Task: estimate the HSE06+D3 result for CO2 in P42/mnm (at 2 GPa) (remark: doubtful: two programs disagree under rVV10).
Answer: change in volume -14.89 %

Q: What does DFT (PBEsol) give for Nd2CuO4 in I4/mmm (at 1.5 GPa)?
A: The change in volume is -0.973 %.